r²SCAN+SOC run on ordered GaSb0.75As0.25 (P-43m), p-type transport (remark: The undoped crystal's own electrons and holes change the coefficient by 10 μV/K or more up to 10¹⁹ per cm³ at 300 K, up to 10¹⁹ at 600 K and up to 10²⁰ at 900 K, and the second set's often at heavier doping and lower temperature too. Those values, of which some even have their sign reversed, hang on the overlap, and on giving electrons and holes the same relaxation time. r2SCAN can close a real gap. HSE06 gives these bands a gap of 0.27 eV) finished: maximum PF/τ at 300 K with a Seebeck coefficient of at least 100 μV/K in magnitude = 3.6 ×10¹⁰ W/(m K² s), maximum PF/τ at 600 K with a Seebeck coefficient of at least 100 μV/K in magnitude = 14 ×10¹⁰ W/(m K² s), maximum PF/τ at 900 K with a Seebeck coefficient of at least 100 μV/K in magnitude = 33 ×10¹⁰ W/(m K² s)